Crystal	Symmetry	Case	Method	Remark	Result
rhombohedral La2O3 (lanthanum sesquioxide)	R-3c, rhombohedral	(01-12) facet	r2SCAN	-	specific surface energy 0.78 J/m^2
MgBeMn2Ga4Mo3O16	P3m1	-	HSE06	-	formation enthalpy -2.08 eV/atom
orthorhombic HgCa2AsP	Cmc21, orthorhombic	-	r2SCAN	-	mean atomic volume 24.3 Å^3/atom
rhombohedral LaSb3Te7Se2	R3m, rhombohedral	-	an independent-particle absorption spectrum (r2SCAN, shifted to HSE06's gap)	by direct transitions alone, 0.12 eV above the indirect gap	E(α = 1 μm⁻¹) 0.57 eV
Y2Mo4O15	P21/c	-	r2SCAN	-	phononic thermal conductivity κ_ph parallel to the crystallographic a axis at room temperature from the BTE at the r2SCAN level 1.13 W/m·K; lattice thermal conductivity along the b axis at room temperature (BTE, r2SCAN) 1.33 W/m·K; lattice thermal conductivity along [001] at room temperature obtained by solving the BTE with r2SCAN force constants 0.97 W/m·K; cutoff MFP giving half of the total lattice thermal conductivity at room temperature by the BTE with the r2SCAN meta-GGA 14.8 nm; average LTC at room temperature excluding isotope scattering, from r2SCAN Boltzmann transport calculations 1.13 W/m·K; proportion of heat-carrying phonon scattering due to four-phonon interactions in an r2SCAN BTE calculation at room temperature 32.6 %
Hf5C4Cl2	P-3m1	-	r2SCAN	-	formation enthalpy -1.34 eV/atom
cubic InRu4Sc3	Im-3m, cubic	gap: HSE06, wavelength: 365, period: 100, width: 30, height: 150	Meep, on r2SCAN	-	wire grid polarizer contrast ratio at 365 nm 44.5 dB; pass-axis transmittance of the wire grid at 365 nm 61 %
monoclinic V4Nb6TiO14(111)	C2/c, monoclinic	-	r2SCAN+U	-	specific surface energy 1.95 J/m^2
Li5Sc4ZrIr4AlSn5	I-4	-	r2SCANh	-	magnetization M 0.00 μB per atom
monoclinic Ca2MgC3O9	Cc, monoclinic	temperature: 300	r2SCAN	-	lattice thermal conductivity along [001] at room temperature obtained by solving the BTE with r2SCAN force constants 1.59 W/m·K
monoclinic AlBe2LiGe4S8Cl8	Cc, monoclinic	-	HSE06	-	calculated bandgap 3.72 eV
tetragonal SnGaInMgP4	I-4, tetragonal	-	HSE06	-	calculated bandgap 1.96 eV
MgCdI4	I-4	(101) surface	r2SCAN+rVV10	-	specific surface energy 0.27 J/m^2
tetragonal Ga4ZnNi	P4/mmm, tetragonal	spin-orbit: if heavy	r2SCAN	-	line resistivity at 8 nm linewidth and 300 K (square cross-section, r2SCAN with any spin-orbit coupling correction) 19.1 μΩ·cm
cubic Zr12Mg3N16	Im-3m, cubic	-	r2SCAN	-	calculated bandgap 0.00 eV
Cs2Cu2TiSe4	P42/mcm	-	TASK	-	calculated difference between the minimum direct gap and the fundamental gap with the TASK functional 0.23 eV